Computed values

Task: estimate the DFT (r2SCAN) result for Y2Ru [I4/mcm].
Answer: intensity reflection coefficient at 450 nm 54 %, intensity reflection coefficient at 550 nm 54 %, intensity reflection coefficient at 633 nm 48 % and intensity reflection coefficient at 650 nm 48 %

Task: estimate the DFT (r2SCAN) result for WFe3Al2 [P4/mmm].
Answer: average Bader volume per W atom 15.8 Å³, average Bader volume per Fe atom 15.5 Å³ and average Bader volume per Al atom 7.4 Å³